| formula | system | method | remark | ionization energy [eV] |
|---|---|---|---|---|
| PbBr2 | two-dimensional structure | optB88-vdW | - | 7.5 |
| Zn3Pb2SiCl18 | sheet | PBEsol+D3(BJ) | - | 7.5 |
| SbI3 | two-dimensional structure | DFT (PBEsol) | - | 6.1 |
| Hf2PtS5Se | sheet | DFT (PBE) | doubtful | 5.9 |